First-principles data

Calculations on an O atom (bonded to 2 Ga and 1 Zn; 2.32 Å from the defect) at an O vacancy holding one H (charge -1; as H on metal; the missing O was bonded to 3 In and 1 Ga; nearest metals In at 1.6 Å, In at 1.8 Å, In at 2.2 Å, Zn at 3.5 Å and Ga at 3.6 Å) in amorphous InGaZnO4 with HSE06 on r²SCAN geometries (remark: such values missed their lab check; a learned potential made the glass; metals trap two of the electrons, and in HSE06 such forms are almost never as stable as charge +1) yield a ¹⁷O quadrupolar coupling constant C_Q of 5.79 MHz.